With HISS, we obtain for the H–Ti complex (H_i–Ti_Al) in wurtzite AlN in P6_3mc, #186 (spin magnetic moments of 0 and 1 μB in charge states +2 and +1, respectively, metastable in charge state +1) (remark: one charge is never the lowest (negative U); the pair isn't bound at some charges; such values missed their lab check) a FWHM at 0 K of the luminescence from electron capture by a centre of charge +2 of 0.66 eV and an emission FWHM at 0 K for hole capture in charge state +1 of 0.64 eV.
Calculations on the H–F complex (H_i–F_O) in α-Al2O3 (spin magnetic moments of 1 and 0 μB in charge states +3 and +2, respectively, metastable in charge state +3) with HISS (remark: the pair isn't bound at some charges; such values missed their lab check) yield a FWHM at 0 K of the luminescence from electron capture by a centre of charge +3 of 0.83 eV.
Calculations on Ta on Hf's site in HfZrO4 in Pc (net spin 1 μB at charge 0 and 2 μB at charge -1) with r2SCAN meta-GGA (remark: the host also self-traps holes; such values missed their lab check) yield an emission FWHM at 0 K for hole capture in charge state -1 of 0.50 eV.
Calculations on a substitutional Mg impurity at the Si site (Mg_Si) in 3C-SiC (spin state with total moment 2 μB for defect charge 0 and 1 μB for defect charge -1) with DD-r2SCAN (remark: such values missed their lab check) yield an emission FWHM at 0 K for hole capture in charge state -1 of 0.35 eV.
With r2SCAN meta-GGA, we obtain for the Se–N complex (Se_Si–N_Si) in diamond cubic Si in Fd-3m, #227 (spin state with total moment 0 μB for defect charge +1 and 1 μB for defect charge 0) (remark: depends on the cell's size; such values missed their lab check) an emission FWHM at 0 K for hole capture in charge state 0 of 0.05 eV.
Calculations on a substitutional Mo impurity at the Ge site (Mo_Ge) in argutite (GeO2) (spin state with total moment 2 μB for defect charge 0 and 3 μB for defect charge -1) with HISS (remark: such values missed their lab check) yield an emission FWHM at 0 K for hole capture in charge state -1 of 0.66 eV.
Calculations on the H–Y complex (H_i–Y_Hf) in monoclinic HfO2 in P2_1/c, #14 (spin magnetic moments of 1 and 0 μB in charge states -1 and -2, respectively, metastable in charge state -1) with HISS (remark: one charge is never the lowest (negative U); the pair isn't bound at some charges; such values missed their lab check) yield a FWHM at 0 K of the luminescence from electron capture by a centre of charge -1 of 0.60 eV.
With r2SCAN meta-GGA, we obtain for the N interstitial (N_i) in monoclinic ZrO2 in P2_1/c, #14 (spin state with total moment 0 μB for defect charge +3 and 1 μB for defect charge +2) (remark: such values missed their lab check) a FWHM at 0 K of the luminescence from electron capture by a centre of charge +3 of 0.61 eV.
With HSE06 hybrid DFT, we obtain for a substitutional Rh impurity at the Ga site (Rh_Ga) in monoclinic Ga2O3 (at the Ga site with 6 O neighbors (average distance 2.00 Å), spin moment 1 μB in the +1 charge state and 0 μB in the 0 charge state) (remark: such values missed their lab check) a FWHM at 0 K of the luminescence from electron capture by a centre of charge +1 of 0.52 eV.
Calculations on the vacancy–Be complex (Vac_Ga–Be_Ga) in wurtzite GaN (spin state with total moment 2 μB for defect charge 0 and 3 μB for defect charge -1) with HISS (remark: the same atoms are lower as another defect; may be a broken-symmetry spin state; the spin is unsure; such values missed their lab check) yield an emission FWHM at 0 K for hole capture in charge state -1 of 0.43 eV.
With HISS, we obtain for Pb on Zn's site in zinc-blende ZnS in F-43m (net spin 0 μB at charge +2 and 1 μB at charge +1) (remark: such values missed their lab check) a FWHM at 0 K of the luminescence from electron capture by a centre of charge +2 of 0.38 eV.
Calculations on the Li–C complex (Li_i–C_O) in alpha-quartz SiO2 in P3_221, #154 (spin state with total moment 0 μB for defect charge +3 and 1 μB for defect charge +2) with HISS (remark: the same atoms are lower as another defect; one charge is never the lowest (negative U); the pair isn't bound at some charges; an unsure charge correction; such values missed their lab check) yield a FWHM at 0 K of the luminescence from electron capture by a centre of charge +3 of 0.81 eV.
Calculations on Zn on C's site in C in Fd-3m (net spin 2 μB at charge 0 and 1 μB at charge -1) with DD-r2SCAN (remark: the spin is unsure; such values missed their lab check) yield a FWHM at 0 K of the luminescence from electron capture by a centre of charge 0 of 0.24 eV and an emission FWHM at 0 K for hole capture in charge state -1 of 0.25 eV.
Calculations on the vacancy–Mg complex (Vac_In–Mg_In) in bixbyite In2O3 (on In bonded to 6 O at 2.18 Å on average and In bonded to 6 O at 2.19 Å on average, magnetization 4 μB per cell at charge +2 and 3 μB per cell at charge +1) with HISS (remark: the same atoms are lower as another defect; such values missed their lab check) yield a FWHM at 0 K of the luminescence from electron capture by a centre of charge +2 of 0.50 eV.
Calculations on a substitutional Pt impurity at the Zn site (Pt_Zn) in wurtzite ZnO (spin magnetic moments of 0 and 1 μB in charge states 0 and -1, respectively, metastable in charge state 0) with DD-r2SCAN (remark: a lower electronic state was found; such values missed their lab check) yield an emission FWHM at 0 K for hole capture in charge state -1 of 0.39 eV.
Calculations on a substitutional Nb impurity at the Mg site (Nb_Mg) in rock-salt MgO (spin state with total moment 1 μB for defect charge +2 and 2 μB for defect charge +1) with DD-r2SCAN (remark: such values missed their lab check) yield a FWHM at 0 K of the luminescence from electron capture by a centre of charge +2 of 0.80 eV.
With HSE06 hybrid DFT, we obtain for a substitutional As impurity at the Se site (As_Se) in zinc-blende ZnSe (spin state with total moment 1 μB for defect charge 0 and 0 μB for defect charge -1) (remark: such values missed their lab check) a FWHM at 0 K of the luminescence from electron capture by a centre of charge 0 of 0.24 eV.
With HSE06 hybrid DFT, we obtain for a substitutional Fe impurity at the Ti site (Fe_Ti) in anatase (TiO2) (spin state with total moment 4 μB for defect charge 0 and 5 μB for defect charge -1) (remark: such values missed their lab check) a FWHM at 0 K of the luminescence from electron capture by a centre of charge 0 of 0.62 eV.
With HSE06 hybrid DFT, we obtain for a substitutional Sb impurity at the Si site (Sb_Si) in sinoite (Si2N2O) (spin state with total moment 0 μB for defect charge -1 and 1 μB for defect charge -2) (remark: one charge is never the lowest (negative U); the same atoms are lower as another defect; such values missed their lab check) an emission FWHM at 0 K for hole capture in charge state -2 of 0.55 eV.
Calculations on a substitutional Ag impurity at the Sn site (Ag_Sn) in tetragonal rutile SnO2 (spin state with total moment 1 μB for defect charge 0 and 2 μB for defect charge -1) with HISS (remark: such values missed their lab check) yield a FWHM at 0 K of the luminescence from electron capture by a centre of charge 0 of 0.59 eV and an emission FWHM at 0 K for hole capture in charge state -1 of 0.47 eV.
With r2SCAN meta-GGA, we obtain for an Al antisite on the As site (Al_As) in zinc-blende AlAs in F-43m, #216 (spin state with total moment 3 μB for defect charge +1 and 2 μB for defect charge 0) (remark: such values missed their lab check) a FWHM at 0 K of the luminescence from electron capture by a centre of charge +1 of 0.17 eV and an emission FWHM at 0 K for hole capture in charge state 0 of 0.17 eV.
Calculations on interstitial H in zinc-blende GaP in F-43m (net spin 0 μB at charge +1 and 1 μB at charge 0, in a metastable form at charge +1) with DD-r2SCAN (remark: one charge is never the lowest (negative U); such values missed their lab check) yield a FWHM at 0 K of the luminescence from electron capture by a centre of charge +1 of 0.19 eV and an emission FWHM at 0 K for hole capture in charge state 0 of 0.19 eV.
With r2SCAN meta-GGA, we obtain for Ge on Zn's site in ZnTe in F-43m (net spin 1 μB at charge +1 and 0 μB at charge 0) (remark: such values missed their lab check) a FWHM at 0 K of the luminescence from electron capture by a centre of charge +1 of 0.15 eV and an emission FWHM at 0 K for hole capture in charge state 0 of 0.13 eV.
Calculations on a B antisite on the N site (B_N) in cubic BN (spin state with total moment 0 μB for defect charge +4 and 1 μB for defect charge +3) with HISS (remark: one charge is never the lowest (negative U); an unsure charge correction; such values missed their lab check) yield a FWHM at 0 K of the luminescence from electron capture by a centre of charge +4 of 0.67 eV.